First-principles data

r2SCAN meta-GGA gives tetragonal AsCaPt₂ (I4̄2d) a formation energy of -0.65 eV per atom.